Calculated properties

Mg6RhAg5 (space group Immm, #71)
functional: r²SCAN
remark: metallic, and in good metals electrons carry most of the heat
Pugh's ductility index (B/G): 2.53
longitudinal sound velocity: 4.33 km/s
shear wave velocity: 2.20 km/s
average acoustic velocity: 2.47 km/s
Debye temperature (ΘD): 284 K
glass limit of κ_lat: 0.72 W m⁻¹ K⁻¹

Zr6Co2Ir (space group Immm, #71)
functional: r²SCAN
ε2^inter(3 eV): 17
ε2^inter(5 eV): 11